Computed values

According to rev-vdW-DF2, SiH4(a) → SiH3(a) + H(a) on the Mo(110) surface with a preadsorbed oxygen density of 8.0 atoms/nm² (periodic surface cell of 1.12 square nanometres) (remark: this method missed its lab check on clean surfaces' barriers; the layer rearranges into a higher form than its reference, and a lower one may exist; an adsorbed state may be short-lived; the top lies below the separated reactants or products) has a reverse activation barrier from the separately adsorbed products of -0.19 eV.